Computed values

At the r²SCAN level, Ba2Rh3IrGe4 (P-4m2) shows an imaginary part of the dielectric constant due to interband transitions at 3 eV of 12 and an imaginary part of the dielectric constant due to interband transitions at 5 eV of 5.8. According to r2SCAN+rVV10, NbPd3Se4 (P-43m) has an imaginary part of the dielectric constant due to interband transitions at 3 eV of 5.6 and an imaginary part of the dielectric constant due to interband transitions at 5 eV of 4.5. At the r²SCAN level, HfCuGe (P63/mmc) shows an imaginary part of the dielectric constant due to interband transitions at 3 eV of 15 and an imaginary part of the dielectric constant due to interband transitions at 5 eV of 12. According to r²SCAN, RhUS3 (Pnma) has an imaginary part of the dielectric constant due to interband transitions at 3 eV of 9.6 and an imaginary part of the dielectric constant due to interband transitions at 5 eV of 7.7.